Compound	Space group	System	Functional	Result
PdNi$_{3}$Zr$_{4}$	Pmm2	-	r²SCAN	absorption cross section per unit volume of a small sphere in water from 400 to 700 nm 14 μm²/μm³; absorption cross section per unit volume of a small sphere in water from 700 to 1350 nm 5.0 μm²/μm³
FeHfSi$_{2}$	Pnma	57Fe Mössbauer spectroscopy	r²SCAN	Fe isomer shift relative to α-Fe 0.14 mm/s; Fe quadrupole splitting -0.52 mm/s; V$_{zz}$(Fe) -2.81 ×10²¹ V/m²; electric field gradient asymmetry η at the iron nucleus 0.86